Calculated properties

Task: estimate the PBE+D3(BJ) result for Bi2Se3 (Pnma) (-2.4% biaxial strain in the (010) plane, other dimensions held).
Answer: average nearest-neighbor distance 2.816 Å, shortest Se–neighbor distance in the first coordination shell 2.772 Å and longest Se bond length in the first coordination shell 3.064 Å

Q: What does PBE give for WTiO4 (Cmmm) (+2.4% uniaxial strain along [001], other dimensions held)?
A: The average nearest-neighbor distance is 2.006 Å, the shortest O–neighbor distance in the first coordination shell is 1.982 Å and the longest O bond length in the first coordination shell is 2.047 Å.